Task: estimate the SG4 result for La4AsS7 (space group P-4m2).
Answer: calculated band gap E_g 0.00 eV

Task: estimate the r2SCANh result for LiLaTi2O6 (space group Amm2).
Answer: calculated band gap E_g 3.65 eV

Task: estimate the HSE06 hybrid DFT result for ordered Cs0.5Rb0.5O (space group C2/c).
Answer: calculated band gap E_g 3.30 eV

Q: What does HSEsol give for lutetium sulfide (Lu2S3) (space group Pnma) (under uniaxial strain of +1% in the [001] direction)?
A: The calculated band gap E_g is 1.45 eV.
In experiments on unstrained Lu2S3 (corundum, R-3c), the band gap is 3.18 eV.